Calculated properties

Compound  Symmetry  System  Functional  Remark  Energy per atom referenced to the P-6m2-ordered phase with 33% unlike pairs [meV per atom]
Ga2SeS  P-6m2  P-6m2-type order, 0% pairs of dissimilar atoms  PBE+D4  doubtful: it includes the strain energy of another functional's geometry  0.392